First-principles data

r2SCAN on HSE06 geometries run on beta-Si3N4 in P63/m, Ti on Si's site next to a vacancy of N, charge -3, spin 1, on the N site with 3 Si at a mean 1.74 Å, about Cs symmetry (remark: the ground state is unsure) finished: integrated spin density summed over all N sites = 0.35 electrons, integrated spin density summed over all Si sites = 0.42 electrons, integrated spin density summed over all Ti sites = 1.23 electrons